First-principles data

compound & system & method & remark & result \\
\hline
InGaZnO$_{4}$ (R3m) doped with antimony to 4.9×10²⁰ atoms/cm³ (4% of the gallium sites) & crystal with separate Ga and Zn layers, neutral dopants in a periodic supercell, undoped r2SCAN lattice parameters, without SOC & LAK on r2SCAN geometries & not checked against measurements & ratio of doped to pristine conduction band velocity where E$_{F}$ would lie with one electron per dopant, corrected for the array's zone folding 0.90; unfolded conduction band (CB) weight at the Fermi level for an electron density equal to the dopant density 79 %; fraction of conduction-band weight on antimony at the level one electron per dopant would fill to 4.0 %; site-projected conduction-band weight (replaced atom, before doping, at the level reached with one electron per dopant) 0.7 % \\
indium-doped SiGe (F-43m) with a dopant concentration of 8.7×10²⁰ atoms/cm³ (3.7% of the germanium replaced) & periodically doped ordered alloy, neutral impurities, r2SCAN cell parameters from before doping, excluding SOC & r²SCAN & not checked against measurements & v$_{doped}$/v$_{undoped}$ (band velocity at the Fermi surface, supercell folding corrected) 0.98; unfolded-band spectral weight at k$_{F}$ 79 %; indium admixture in the band at the Fermi energy 9.5 %; pre-doping band weight on the replaced atom at E$_{F}$ 2.2 % \\
silicon (space group Fd-3m) substitutionally doped with bismuth to 3.9×10²⁰ atoms/cm³ (0.781 atomic percent) & neutral dopants on a regular lattice, r2SCAN cell of the dopant-free crystal, SOC off & HSE06 on r2SCAN geometries & not checked against measurements & v$_{doped}$/v$_{undoped}$ (band velocity at the Fermi surface, supercell folding corrected) 1; unfolded-band spectral weight at k$_{F}$ 85 %; bismuth admixture in the band at the Fermi energy 4.9 %; pre-doping band weight on the replaced atom at E$_{F}$ 0.8 % \\
silicon (space group Fd-3m) substitutionally doped with carbon to 9.2×10²⁰ atoms/cm³ (1.85 atomic percent) & neutral dopants on a regular lattice, r2SCAN cell of the dopant-free crystal, SOC off & r²SCAN & not checked against measurements & ratio of doped to pristine conduction band velocity where E$_{F}$ would lie with one electron per dopant, corrected for the array's zone folding 0.95; unfolded conduction band (CB) weight at the Fermi level for an electron density equal to the dopant density 92 %; fraction of conduction-band weight on carbon at the level one electron per dopant would fill to 3.1 %; site-projected conduction-band weight (replaced atom, before doping, at the level reached with one electron per dopant) 1.9 % \\
3C-SiC:Ge (F-43m, [Ge] = 1.5×10²¹ cm⁻³, 3.12% of Si sites) & neutral dopants on a regular lattice, r2SCAN cell of the dopant-free crystal, SOC off & TASK on r2SCAN geometries & not checked against measurements & ratio of doped to pristine conduction band velocity where E$_{F}$ would lie with one electron per dopant, corrected for the array's zone folding 0.99; unfolded conduction band (CB) weight at the Fermi level for an electron density equal to the dopant density 99 %; fraction of conduction-band weight on germanium at the level one electron per dopant would fill to 2.4 %; site-projected conduction-band weight (replaced atom, before doping, at the level reached with one electron per dopant) 2.3 % \\
heavily doped InGaZnO$_{4}$ (R3m) in which 3.1×10²¹ sulfur atoms per cm³ replace 6.25% of the oxygen atoms & crystal with Ga and Zn in separate layers, periodic array of neutral dopants, site beside 1 Ga and 3 Zn, at the undoped r2SCAN lattice, site symmetry 3m, no spin-orbit coupling & HSE06 on r2SCAN geometries & not checked against measurements; another form is close in energy, and other methods may prefer it & ratio of doped to pristine conduction band velocity where E$_{F}$ would lie with one electron per dopant, corrected for the array's zone folding 1; unfolded conduction band (CB) weight at the Fermi level for an electron density equal to the dopant density 92 %; fraction of conduction-band weight on sulfur at the level one electron per dopant would fill to 2.5 %; site-projected conduction-band weight (replaced atom, before doping, at the level reached with one electron per dopant) 2.5 % \\
β-Ga2O3 (C2/m) with F on 2.78% of the O sites (1.6×10²¹ cm⁻³) & periodic array of neutral dopants, site beside 3 Ga (1 of them tetrahedral), at the undoped r2SCAN lattice, site symmetry m, no spin-orbit coupling & r²SCAN & not checked against measurements; another form is close in energy, and other methods may prefer it & v$_{doped}$/v$_{undoped}$ (band velocity at the Fermi surface, supercell folding corrected) 1; unfolded-band spectral weight at k$_{F}$ 97 %; fluorine admixture in the band at the Fermi energy 1.2 %; pre-doping band weight on the replaced atom at E$_{F}$ 1.5 % \\
3C-SiC:Al (F-43m, [Al] = 1.5×10²¹ cm⁻³, 3.12% of Si sites) & neutral dopants on a regular lattice, r2SCAN cell of the dopant-free crystal, SOC off & HSE06 on r2SCAN geometries & not checked against measurements & v$_{doped}$/v$_{undoped}$ (band velocity at the Fermi surface, supercell folding corrected) 0.96; unfolded-band spectral weight at k$_{F}$ 87 %; aluminum admixture in the band at the Fermi energy 2.8 %; pre-doping band weight on the replaced atom at E$_{F}$ 0.9 % \\
3C-SiC (F-43m) with B on 3.7% of the C sites (1.8×10²¹ cm⁻³) & periodic array of neutral dopants, at the undoped r2SCAN lattice, no spin-orbit coupling & r²SCAN & not checked against measurements; its carriers are neither clearly free nor bound & band velocity relative to the undoped band's (corrected for the array's band folding, valence band, at the level that one hole per dopant would reach) 0.93; unfolded valence-band spectral weight retained at the filling level for one hole per dopant atom 62 %; share of the band on B (valence band, at the level that one hole per dopant would reach) 17 %; share of the band on the replaced atom before doping (valence band, at the level that one hole per dopant would reach) 2.7 % \\
InAs (F-43m) with C on 1.56% of the In sites (2.8×10²⁰ cm⁻³) & periodic array of neutral dopants, at the undoped r2SCAN+rVV10 lattice, no spin-orbit coupling & LAK on r2SCAN geometries & not checked against measurements; its carriers are neither clearly free nor bound & ratio of doped to pristine conduction band velocity where E$_{F}$ would lie with one electron per dopant, corrected for the array's zone folding 0.91; unfolded conduction band (CB) weight at the Fermi level for an electron density equal to the dopant density 77 %; fraction of conduction-band weight on carbon at the level one electron per dopant would fill to 2.0 %; site-projected conduction-band weight (replaced atom, before doping, at the level reached with one electron per dopant) 0.9 % \\
hexagonal MoS$_{2}$ (2H, P63/mmc) with 6.25% P occupancy of the S site (2.3×10²¹ P atoms/cm³) & layered bulk, neutral dopants in a periodic supercell, undoped r2SCAN+rVV10 lattice parameters, without SOC & HSE06 on r2SCAN+rVV10 geometries & not checked against measurements & v$_{doped}$/v$_{undoped}$ (band velocity at the Fermi surface, supercell folding corrected) 1.03; unfolded-band spectral weight at k$_{F}$ 73 %; phosphorus admixture in the band at the Fermi energy 4.8 %; pre-doping band weight on the replaced atom at E$_{F}$ 1.9 % \\
beryllium-doped GaAs (F-43m) with a dopant concentration of 3.4×10²⁰ atoms/cm³ (1.56% of the gallium replaced) & neutral dopants on a regular lattice, r2SCAN cell of the dopant-free crystal, SOC off & r²SCAN & not checked against measurements & v$_{doped}$/v$_{undoped}$ (band velocity at the Fermi surface, supercell folding corrected) 0.99; unfolded-band spectral weight at k$_{F}$ 99 %; beryllium admixture in the band at the Fermi energy 0.4 %; pre-doping band weight on the replaced atom at E$_{F}$ 0.4 % \\